First-principles data

Calculations on holes in Y2Cu2O2TeSe (space group P4mm) with r2SCAN + SOC yield a Seebeck coefficient at 600 K and a carrier concentration of 1e+18 cm⁻³ of 658 μV K⁻¹, a Seebeck coefficient at 600 K and a carrier concentration of 1e+19 cm⁻³ of 462 μV K⁻¹, a Seebeck coefficient at 600 K and a carrier concentration of 1e+20 cm⁻³ of 281 μV K⁻¹ and a Seebeck coefficient at 600 K and a carrier concentration of 1e+21 cm⁻³ of 134 μV K⁻¹. With r2SCAN + SOC, we obtain for p-type carriers in SbTeI (space group C2/m) (remark: The undoped crystal's own electrons and holes change the coefficient by 10 μV/K or more up to 10¹⁹ per cm³ at 900 K, and the second set's often at heavier doping and lower temperature too. Those values hang on the gap, and on giving electrons and holes the same relaxation time. r2SCAN usually makes a gap too narrow. HSE06 gives these bands a gap of 1.04 eV) a Seebeck coefficient at 600 K and a carrier concentration of 1e+18 cm⁻³ of 652 μV K⁻¹, a Seebeck coefficient at 600 K and a carrier concentration of 1e+19 cm⁻³ of 459 μV K⁻¹, a Seebeck coefficient at 600 K and a carrier concentration of 1e+20 cm⁻³ of 269 μV K⁻¹ and a Seebeck coefficient at 600 K and a carrier concentration of 1e+21 cm⁻³ of 116 μV K⁻¹. With r2SCAN + SOC, we obtain for electron carriers in stannite Cu2HgSiTe4 (space group I-42m) (remark: The undoped crystal's own electrons and holes change the coefficient by 10 μV/K or more up to 10¹⁸ per cm³ at 300 K, up to 10¹⁹ at 600 K and up to 10¹⁹ at 900 K, and the second set's often at heavier doping and lower temperature too. Those values hang on the gap, and on giving electrons and holes the same relaxation time. r2SCAN usually makes a gap too narrow. HSE06 gives these bands a gap of 0.65 eV) a Seebeck coefficient at 600 K and a carrier concentration of 1e+18 cm⁻³ of -129 μV K⁻¹, a Seebeck coefficient at 600 K and a carrier concentration of 1e+19 cm⁻³ of -197 μV K⁻¹ and a Seebeck coefficient at 600 K and a carrier concentration of 1e+20 cm⁻³ of -95 μV K⁻¹. With HSE06 + SOC, we obtain for electron carriers in In2TeSe4 (space group I4/m) a Seebeck coefficient at 600 K and a carrier concentration of 1e+18 cm⁻³ of -516 μV K⁻¹, a Seebeck coefficient at 600 K and a carrier concentration of 1e+19 cm⁻³ of -320 μV K⁻¹, a Seebeck coefficient at 600 K and a carrier concentration of 1e+20 cm⁻³ of -145 μV K⁻¹ and a Seebeck coefficient at 600 K and a carrier concentration of 1e+21 cm⁻³ of -64 μV K⁻¹.